We ran DD-r2SCAN + one-dimensional multiphonon theory with HSE06 coupling on Ni on Si's site in zinc-blende SiGe in F-43m (an ordered alloy, net spin 2 μB at charge 0 and 1 μB at charge -1) (remark: the same atoms are lower as another defect; the spin is unsure; the carrier changes its orbital on the way; from an extrapolated curve; such values missed their lab check badly, and real capture can be far faster) and found that its direct multiphonon capture cross-section at 300 K (electron capture at charge 0) is 2.5e-19 cm².